Calculated properties

tetragonal La4SiGeS2 in I-4m2
functional: r2SCAN
remark: doubtful: the average over energy may be far from the value at the Fermi level itself, and can even change the other way
density of states N(E) averaged over approximately E_F ± 0.2 eV: 0.244 states/eV per atom

spinel MgTi2O4, +3% biaxial strain in the (110) plane
functional: PBEsol
density of states N(E) averaged over approximately E_F ± 0.4 eV: 0.614 states/eV per atom
strain energy per atom: 15.61 meV atom⁻¹
⟨σ_∥⟩ (tension positive): 7.760 GPa